Simulation summary

r2SCAN gives BeAgVO4 [I-4] a mean electron effective mass of 1.98 m_e. LDA gives TiMnRhSi [F-43m, #216] (remark: doubtful: the gap is so narrow that the bands may be inverted) a mean electron effective mass of 0.56 m_e. SCAN+rVV10 gives Sr3Mg2CoO6 [C2, #5] a mean electron effective mass of 0.55 m_e. vdW-DF2 gives CsKMg2As2 [P4mm] a mean electron effective mass of 0.11 m_e. r²SCAN-L gives ordered Rb0.8Na0.2H [R-3m, #166] (remark: doubtful) a mean electron effective mass of 0.52 m_e. r2SCAN predicts that Pb4HgSTe4 [R3m, #160] has a mean electron effective mass of 0.20 m_e. vdW-DF gives ZnAlInO4 [Imma, #74] a mean electron effective mass of 0.24 m_e. HSE12 predicts that K4Be4AsP3 [Imm2, #44] (remark: doubtful) has a mean electron effective mass of 0.43 m_e. optB86b-vdW predicts that Al5PAs3Sb [Imm2, #44] (remark: doubtful) has a mean electron effective mass of 0.36 m_e. PBEsol predicts that CsNa2SbSe3S [Cm, #8] has a mean electron effective mass of 0.78 m_e. r2SCAN gives Li2BaTiO4 [I-42m, #121] (remark: doubtful) a mean electron effective mass of 2.01 m_e. LDA (VWN) gives Y2In2GaN5 [R-3m, #166] a mean electron effective mass of 0.16 m_e.